Computed values

formula; space group; system; theory; remark; result
LiRu2P; Cmcm, orthorhombic; -; MACE-MPA-0 (machine-learned potential); doubtful: it relaxed to a cell whose proportions differ from the given one's by over 8%; formation energy per atom -0.4 eV atom⁻¹
GdY3Cu2O8; Amm2; -1% uniaxial strain along [010]; PBEsol; -; "largest O–ligand distance in the first coordination shell 2.247 angstrom; average transverse strain 0.216 %"